DFT results

amorphous Al₂O₃ with 7.2 F atoms/nm², F atom (bonded to C; one of 2 alike) of intact adsorbed CHF3, coverage 0.90 per nm² by r2SCAN on r2SCAN+rVV10 geometries (remark: one small patch, and a learned potential made the glass; the surface is metastable, as it has a lower form) => Bader charge of F (ground state) -0.65 e, Bader charge of F (with the core hole, counting its charge) 0.09 e, adsorbate's gain of Bader electrons with the core hole (which overstates the charge transfer) 0.06
a-HfO₂ functionalized with OH at 6.7 groups/nm², O atom (bonded to H and C; donating an H bond to O) of intact adsorbed HCOOH, coverage 0.84 per nm² by PBEsol ΔSCF on r2SCAN+rVV10 geometries (remark: its lab check passed, but had no case like this; one small patch, and a learned potential made the glass; at best metastable, as a reacted form is lower) => core-level O 1s binding energy (from the vacuum level of the adsorbate-free surface, calibrated to one measured line) 538.23 eV, core-level O 1s binding-energy shift (relative to the substrate's own line) 3.72 eV